Simulation summary

crystal, symmetry, system, method, remark, result
a Si vacancy near the interface of pseudomorphic Ge on Si(001), -, "2.1 Å into the Si from interface 1, at a site bonded to 4 Si", HSE06, one site in one model; one charge is only metastable; the defect moves or rebonds away from this site; a nearby site is lower; a lower state of another sort isn't counted; this method missed its lab check, Fermi energy relative to the Ge VBM at which charge states 0 and -1 are equally stable -0.76 eV; (0/-1) charge transition level below the CBM of Ge 1.21 eV; Fermi energy relative to the Si VBM at which charge states 0 and -1 are equally stable 0.20 eV; (0/-1) charge transition level below the CBM of Si 0.92 eV
"bare CoSi2(111), ending in a Si-Co-Si trilayer", -, "ordered monolayer of the carboxylic acid C7H6O2 (R-COOH → RCOO* + ½ H2, R = phenyl), 4.1 molecules per nm², 2 per cell", optB88-vdW on rev-vdW-DF2 geometries, not checked against measurements, "ΔE_rxn per molecule (vs uncoated surface + gas, negative if favourable) -1.80 eV"
BaZrO3, Pm-3m, "cubic perovskite structure, in tension along [111], other stresses relaxed", PBEsol, the same calculation in r2SCAN missed its lab check; in r2SCAN an instability sets in before the peak, "theoretical tensile strength, taken at the first true-stress peak 53.3 GPa"
3-cation-layer rutile (P42/mnm) SnO2(101) slab in vacuum, -, bare, one-shot HSE06 on r²SCAN+rVV10 orbitals and geometries, not checked against measurements; the k-mesh can miss a band edge, depth of the bulk conduction band minimum below the mean vacuum level of the two faces 5.92 eV
"initially bare α-Al2O3(0001), after adsorbing 7.3 HF per nm²", -, "removal of one surface atom as H2O(g), 1.37 nm² cell", rev-vdW-DF2//r²SCAN+rVV10, "not checked against measurements; a rebuilt layer, which a real surface needn't reach; an upper bound", "removal energy at the easiest site found, with any ligands taken from the surface 1.85 eV"
a 4-atom Ta cluster on monolayer MoSe2, -, "lowest form found, unreacted with the surface", HSE06+D3(BJ)//r²SCAN+rVV10, the same calculation in r2SCAN+rVV10 missed its lab check; rests on an intact structure that is metastable against reacting with the surface; the program warned about an electronic state, "binding energy per atom relative to isolated adatoms (positive = bound) 2.51 eV; E_bind per atom, free-atom reference (positive = stable) 5.03 eV; fragmentation energy into adsorbed clusters of 2 and 2 atoms 5.98 eV"
H-terminated Si(001)-(2×1) slab with both in-plane lattice constants changed by −1.5%, -, "neutral In atom on Si's site, 2.29 nm² cell", r²SCAN+rVV10, "its k-points omit Γ, so the gap may be too wide", "E_HOMO of the slab with In in the top atomic layer, referenced to the vacuum level -5.06 eV; lowest unoccupied state of the slab with In in the first atomic layer, relative to E_vac -4.78 eV; highest occupied level of the slab with In in the second atomic layer, relative to vacuum -4.97 eV; lowest unoccupied level of the slab with In in the second atomic layer, relative to vacuum -4.84 eV"
amorphous InGaZnO_x (In/Ga/Zn molar ratio 5/1/6), -, "O atom (bonded to 4 In; 2.89 Å from the defect) at interstitial H (charge -1; as a hydroxyl; nearest metals Zn at 2.4 Å, Zn at 2.4 Å, In at 2.6 Å, In at 2.7 Å and Ga at 3.1 Å)", LAK on r²SCAN geometries, "such values missed their lab check; a learned potential made the glass; it may ionize in a larger cell; metals trap two of the electrons, and in HSE06 such forms are almost never as stable as charge +1", ¹⁷O C_Q 2.53 MHz
aqueous [Ru(C6H4O2)3]³⁻, -, "octahedral, doublet, ligand bound by 6 phenolic O; ligand, in any protonation state: catecholate", ωB97M-V/SMD//B3LYP-D4 with no outer waters, -, IAO charge on Ru 1.24 e; mean intrinsic atomic orbital charge per catecholate ligand -1.42 e; spin density condensed to the ruthenium atom 0.84
amorphous CaMgSi2O6, -, "one He atom, at one cell's bottleneck, in a ring of 1 Ca, 2 Mg, 3 Si and 6 O atoms, centred 1.65 Å from the nearest atom of the undisturbed glass, closest contact He to Ca 2.12 Å, at the transition state", r²SCAN+rVV10, a learned potential made the glass; bonds of the glass change, maximum guest harmonic frequency in the frozen-host approximation 620 cm-1; 2nd largest harmonic wavenumber of the guest species with the host immobilized 460 cm-1
Sc in place of one Mo atom 2.4 Å below the Si-terminated Mo3Si(110) surface, -, -, RPBE on rescaled rev-vdW-DF2 geometries, the same calculation in rev-vdW-DF2 missed its lab check on pure metals, "ΔE_sub (Sc from Sc(s), Mo to Mo(s)) 0.41 eV; energy of the impurity at this site relative to the same kind of site 4.1 Å deep (negative means more stable here) 0.30 eV"
a-InZnO (In:Zn = 1:3), -, "O atom (of a hydroxyl; neighbours Zn at 2.01 Å (which has 4 O), In at 2.10 Å (5 O), In at 2.54 Å (6 O); H at 0.997 Å; 1.0 Å from the defect) at interstitial H (charge +1; as a hydroxyl; nearest metals Zn at 2.3 Å, Zn at 2.5 Å, In at 2.8 Å, In at 2.8 Å and In at 3.0 Å)", r²SCAN, "not checked against measurements; a learned potential made the glass; includes a lasting rearrangement of the glass; without the cell's charged background, about 0.2 eV higher per unit of positive charge; with the core hole its sign may differ", initial-state chemical shift of the O 1s binding energy from its mean in the defect-free film 0.36 eV; initial-state ΔBE(O 1s) vs. the same atom without the defect 0.62 eV
a-GaZnO (Ga:Zn = 5:1), -, "Ga atom (bonded to 4 O; 2.92 Å from the defect) at an O vacancy holding one H (charge +1; as H on metal; the missing O was bonded to 3 Ga; nearest metals Ga at 1.7 Å, Ga at 2.3 Å, Ga at 2.5 Å, Ga at 2.9 Å and Ga at 3.3 Å)", HSE06 on r²SCAN geometries, such values missed their lab check; a learned potential made the glass, NQCC C_Q for Ga-71 26.5 MHz
the reaction Al(N(CH3)2)(EtCp)* → Al(N(CH3)2)* + (EtCp)* on Al-terminated NiAl(100), -, -, rev-vdW-DF2, "this method missed its lab check; an adsorbate's ring lies on the surface, and has nearly left its metal; the barrier may be far too high, as the top wasn't joined to the reactant; no saddle, as the path falls straight to the products", "forward barrier on the proposed reaction coordinate, measured from the adsorbed reactant 0.80 eV"
Si4O5N2 in non-crystalline form, -, "reaction Si-O + HCl → Si-Cl + H-O of one molecule with one Si-O bond, at one 1.64 Å bond picked as typical, with the attacked Si bonded to 3 O and 1 N, and the leaving O to 2 Si at an angle of 117° to the bond, before the molecule comes", r²SCAN+rVV10, a learned potential made the glass, Bader effective charge of the Si being attacked 3.22 e; net Bader charge on the departing O -1.64 e
baddeleyite-type HfO2, -, "(Si_Hf + Ti_Hf) complex, charge -1, spin 1/2, about C1 symmetry, nucleus: Hf with 7 O at 2.06 to 2.24 Å, 3.34 Å from the atom with the most spin", DD-PBE0 on HSE06 geometries, hardly checked against measurements for such a metal; the isotropic part lacks core polarization, ¹⁷⁷Hf isotropic hyperfine parameter a_iso 4.71 MHz; ¹⁷⁷Hf anisotropic hyperfine parameter b (A∥ = a + 2b) -0.15 MHz